Calculated properties

formula, space group, system, method, remark, result
Sc6Mg3O, R-3m, "(10-11) surface, ending in half a plane of O over ScMg2", r2SCAN meta-GGA, -, E_vac − EF 3.53 eV
InGaZnO4, P2/m, "Al on Ga's site next to a vacancy of Ga, an ordered alloy", HSE06 hybrid DFT, Al_Ga–v_Ga can rearrange into a lower defect, M_tot (q = -2) 1 μB; M_tot (q = -3) 0 μB